Computed values

According to DD-PBE0 on HSE06 geometries, La on Hf's site next to Nb on Hf's site in monoclinic HfO2 in P21/c (charge +1, spin 1/2, about C1 symmetry, nucleus: Nb with 7 O at 1.87 to 2.27 Å, part of the defect, 4.62 Å from the atom with the most spin) (remark: transition-metal guests' couplings missed their lab check) has a ⁹³Nb isotropic hyperfine coupling constant of -0.12 MHz and an anisotropic hyperfine constant b of ⁹³Nb (A∥ = a + 2b) of 0.20 MHz.
According to hybrid DFT (HSE06), a niobium-for-zirconium substitution in monoclinic ZrO2 in P21/c (charge -1, spin 1, about C1 symmetry, nucleus: Nb with 7 O at 2.11 to 2.28 Å, part of the defect and with the most spin) (remark: transition-metal guests' couplings missed their lab check; much of the isotropic part may be the PAW potential's error; the PAW potential put a test molecule's isotropic part far off; the orbital term is left out, and may be large) has a ⁹³Nb isotropic hyperfine coupling constant of -252 MHz.
At the hybrid DFT (HSE06) level, Nb on Al's site in α-Al2O3 in R-3c (charge 0, spin 1, about C3 symmetry, nucleus: Nb with 6 O at 2.04 to 2.13 Å, part of the defect and with the most spin) (remark: transition-metal guests' couplings missed their lab check; much of the isotropic part may be the PAW potential's error; the PAW potential put a test molecule's isotropic part far off; the orbital term is left out, and may be large) shows a ⁹³Nb isotropic hyperfine coupling constant of -258 MHz.